DFT results

Q: What does PBEsol+D3(BJ) give for CaZn3O4 [Amm2] (remark: doubtful)?
A: The directionally averaged hole effective mass (harmonic mean) is 0.767 m_0.

Q: What does r²SCAN give for KGeSb [P3m1]?
A: The directionally averaged hole effective mass (harmonic mean) is 0.248 m_0.

Q: What does GGA-PBEsol give for K2NaNbO4 [#82] (remark: doubtful)?
A: The directionally averaged hole effective mass (harmonic mean) is 4.309 m_0.

Q: What does optPBE-vdW give for HgCPN [#11]?
A: The directionally averaged hole effective mass (harmonic mean) is 1.213 m_0.

Q: What does TASK give for Li2SrPbSb2 [#164]?
A: The directionally averaged hole effective mass (harmonic mean) is 0.292 m_0 and the median optical excitation energy is 2.795 eV.

Task: estimate the LDA result for FrYO2 [P63/mmc].
Answer: directionally averaged hole effective mass (harmonic mean) 0.775 m_0

Task: estimate the GGA-PBEsol result for RbLi2CuS2 [#139].
Answer: directionally averaged hole effective mass (harmonic mean) 1.104 m_0, C11 51.35 GPa, C12 14.04 GPa, C13 24.88 GPa and C33 58.89 GPa

Q: What does r²SCAN give for CaLaS2F [#129] (remark: doubtful)?
A: The directionally averaged hole effective mass (harmonic mean) is 1.398 m_0.

Q: What does GGA-PBEsol give for AlPOSe3 [#1] (remark: doubtful)?
A: The directionally averaged hole effective mass (harmonic mean) is 1.072 m_0.

Task: estimate the r²SCAN result for LaAuO [#129].
Answer: directionally averaged hole effective mass (harmonic mean) 0.541 m_0

Task: estimate the GGA-PBEsol result for TiPtO4 [#109].
Answer: directionally averaged hole effective mass (harmonic mean) 1.372 m_0, Voigt–Reuss–Hill shear modulus 80.94 GPa, VRH-averaged elastic modulus E 218.6 GPa, C11 459.8 GPa and C12 35.13 GPa

Task: estimate the LDA result for CaCdBr2 [#166].
Answer: directionally averaged hole effective mass (harmonic mean) 0.616 m_0, C11 23.91 GPa, C12 5.86 GPa, C13 2.56 GPa and C33 19.58 GPa

Q: What does optB88-vdW give for Pb4SSe2Te [#12] (remark: doubtful)?
A: The directionally averaged hole effective mass (harmonic mean) is 0.159 m_0.

Task: estimate the HISS result for In3Ga2As5 [Imm2].
Answer: directionally averaged hole effective mass (harmonic mean) 0.134 m_0

Task: estimate the vdW-DF2 result for Sr2Sc2Si2PN5 [#1] (remark: doubtful).
Answer: directionally averaged hole effective mass (harmonic mean) 1.017 m_0

Q: What does GGA-PBEsol give for CaBr2Cl2 [#2]?
A: The directionally averaged hole effective mass (harmonic mean) is 1.762 m_0, the Voigt–Reuss–Hill shear modulus is 5.80 GPa, the VRH-averaged elastic modulus E is 15.10 GPa, the highest phonon frequency at q = 0 for the cell used in the calculation is 300.7 1/cm, the enthalpy of mixing ΔH_mix from the P-1 end members CaCl4 and CaBr4 is -11.41 meV atom⁻¹ and the Poisson's ratio (Voigt–Reuss–Hill average) is 0.303.